{"formula": "C9H13N5S2", "sg": "P-1", "xc": "r²SCAN+rVV10", "compression modulus [GPa]": 15}
{"formula": "Ir₂AuZn₄", "sg": "Cmmm", "xc": "DFT (r2SCAN)", "compression modulus [GPa]": 167}
{"formula": "TiNb5Pt2", "sg": "P-4m2", "xc": "DFT (r2SCAN)", "compression modulus [GPa]": 211}
{"formula": "Ba₃Cu₂Al₉", "sg": "Immm", "xc": "DFT (r2SCAN)", "compression modulus [GPa]": 49}
{"formula": "SrPd₂Ga₂", "sg": "P4/nmm", "xc": "DFT (r2SCAN)", "compression modulus [GPa]": 87}
{"formula": "CaPt2InSn", "sg": "P21/m", "xc": "DFT (r2SCAN)", "compression modulus [GPa]": 99}
{"formula": "Ta₃MoS₆", "sg": "P6₃22", "xc": "DFT (r2SCAN)", "compression modulus [GPa]": 117}
{"formula": "Hf₂MoPd", "sg": "P4/mmm", "xc": "DFT (r2SCAN)", "compression modulus [GPa]": 164}
{"formula": "GdCr₂Si₂", "sg": "I4/mmm", "xc": "DFT (r2SCAN)", "compression modulus [GPa]": 98}
{"formula": "Ru2Zn3Sn2", "sg": "Pnma", "xc": "DFT (r2SCAN)", "compression modulus [GPa]": 131}
{"formula": "LiAlTe2", "sg": "I-42d", "xc": "r²SCAN+rVV10", "compression modulus [GPa]": 32}
{"formula": "C₈H₁₀N₄NiO₆S₂", "sg": "P1̄", "xc": "r²SCAN+rVV10", "compression modulus [GPa]": 34}
{"formula": "InSeF", "sg": "C2/m", "xc": "r²SCAN+rVV10", "compression modulus [GPa]": 30}
{"formula": "Sc₂IrAu", "sg": "P4/mmm", "xc": "DFT (r2SCAN)", "compression modulus [GPa]": 140}
{"formula": "ScMg₈", "sg": "I4/mmm", "xc": "DFT (r2SCAN)", "compression modulus [GPa]": 42}
{"formula": "Hf₂Fe₃Ir", "sg": "R3̄m", "xc": "DFT (r2SCAN)", "compression modulus [GPa]": 180}